DFT results

Al6Se5S [P3m1, no. 156], -3% biaxial strain in the (0001) plane by HSE06+D3 -> lattice constant a 3.592 Å, lattice constant c 25.35 Å, density 3.451 g/cm³, mean distance to the nearest neighbour 2.387 Å, shortest distance from Se to its first shell of neighbours 2.401 Å, longest distance from Se to its first shell of neighbours 2.401 Å
magnesium indium selenide (MgIn2Se4) [I-4, no. 82] by optPBE-vdW -> formation energy -0.8 eV per atom
BiSb3S3Te3 [Imm2] by revTPSS -> density of states within about 0.2 eV of the Fermi level 0.553 states/eV per atom
Zn5SnS5Se [Pm, no. 6] by DFT-PBEsol -> volume 21 Å³ per atom